First-principles data

single HF molecule on a suspended graphene membrane with a nanopore left by one missing six-membered ring and 6 nitrogen atoms replacing the rim carbons by rev-vdW-DF2 on r2SCAN+rVV10 geometries (remark: r2SCAN+rVV10 missed its lab check on the few such cases measured; partly strain, at r2SCAN+rVV10's lattice constant) → translocation barrier measured from the physisorption minimum 0.44 eV
one H2S molecule on free-standing monolayer h-BN with a triangular nine-atom hole (six B and three N) whose 9 rim atoms each carry one H by RPBE-D3(0) on r2SCAN+rVV10 geometries (remark: r2SCAN+rVV10 missed its lab check on the few such cases measured; partly strain, at r2SCAN+rVV10's lattice constant) → translocation barrier measured from the physisorption minimum 0.33 eV